crystal	symmetry	case	method	energy relative to the unstrained cell [meV/atom]	mean in-plane stress, positive in tension [GPa]
tetragonal TiWRu2 intermetallic	P4/mmm	-4.5% isotropic strain within the (001) plane	MACE-MPA-0 (machine-learned potential)	79.48	-19.24